Simulation summary

Task: estimate the r2SCAN+rVV10 result for initially unpassivated, dimerized germanium (100) in the buckled p(2×2) structure, after adsorbing 1.6 hydrogen atoms per nm² (1.28 nm² cell) (remark: from a provisional projection).
Answer: H-Ge ICOHP (avg.), added H attached to 1 Ge -6.03 eV and mean H-Ge bond order (ICOBI) for added H bonded to 1 Ge 0.93